Calculated properties

Formula & Symmetry & Case & Theory & Remark & Result \\
\hline
TiMoWAl & P4mm & - & DFT-PBEsol & - & calculated VBM–CBM gap 0.00 eV \\
BaScSe₂F & P4/mmm & - & DFT-PBEsol & - & wavenumber of the lowest-lying optical phonon at the Brillouin zone centre (negative if imaginary) 57.48 cm⁻¹ \\
BaMg₄GeSi₂ & P4/mmm & - & DFT-r2SCAN & - & calculated VBM–CBM gap 0.00 eV \\
In₃Al₂AsSb₄ & R3m & under 0.5 GPa pressure & DFT-r2SCAN & - & cell length a 4.452 angstrom; c lattice constant 54.43 angstrom; crystallographic density D_x 5.121 g/cm^3; mean nearest-neighbour distance 2.664 angstrom; shortest bond length from Al to its first coordination sphere 2.452 angstrom; maximum distance from Al to its first-shell neighbors 2.702 angstrom \\
Ca2GdO3 & P-3m1 & - & DFT-PBEsol & not the ground state & shear sound speed (polycrystalline) 3.817 km s⁻¹; θ_D from elastic constants 525.8 K \\
AlInPBi & Pmm2 & - & PET-MAD-S 1.6 (machine-learned potential) & without LO-TO splitting & highest optical phonon frequency at Γ 362 cm⁻¹ \\
CsScSe₂ & R3m & - & DFT-PBEsol & - & wavenumber of the lowest-lying optical phonon at the Brillouin zone centre (negative if imaginary) 62.11 cm⁻¹ \\
Mn₂GeSe₄ & I4̄2m & - & SevenNet-l3i5 (machine-learned potential) & doubtful: it relaxed to a cell whose proportions differ from the given one's by over 8%; without LO-TO splitting & highest optical phonon frequency at Γ 258 cm⁻¹ \\
BrCl & Cm & - & DFT (LDA) & - & highest phonon frequency at q = 0 for the cell used in the calculation 317.8 cm⁻¹ \\
BaRh₂Cd & R3̄m & - & DFT-r2SCAN & - & formation enthalpy -0.24 eV per atom \\
Ta₃NbCo₄Ge₄ & P4̄3m & - & SG4 & - & calculated E_g^dir 1.490 eV \\
Ba₁₀CaLa & I4/mmm & - & DFT-r2SCAN & without LO-TO splitting & highest optical phonon frequency at Γ 106 cm⁻¹ \\